Computed values

* Cu (fcc)/Al4Ca (I4/mmm) interface in the (111)/(100) orientation, bottom-up sequence, lattice matching 26:3 (surface cells), largest strain 2%, in-plane rotation of close-packed rows 8° per successive crystal: r2SCAN meta-GGA (remark: an idealized interface) interlayer distance, lower Cu to upper Al4Ca 2.13 Å, nearest-neighbour Cu–Al distance from the lower Cu to the upper Al4Ca 2.39 Å, nearest-neighbour Cu–Ca distance from the lower Cu to the upper Al4Ca 2.79 Å
* amorphous multicomponent oxide with In, Ga and Zn cations in a mole ratio of 5:1:6, O atom (bonded to 1 In and 2 Zn; 3.20 Å from the defect) at an O vacancy holding one H (charge -1; as H on metal; the missing O was bonded to 2 In and 2 Zn; nearest metals Zn at 1.8 Å, In at 2.0 Å, Zn at 2.3 Å, In at 2.7 Å and In at 3.7 Å): r2SCAN meta-GGA (remark: such values missed their lab check; a learned potential made the glass; it may ionize in a larger cell; metals trap two of the electrons, and in HSE06 such forms are almost never as stable as charge +1) ¹⁷O quadrupole coupling C_Q (eQV_zz/h) -4.02 MHz, EFG asymmetry parameter η 0.78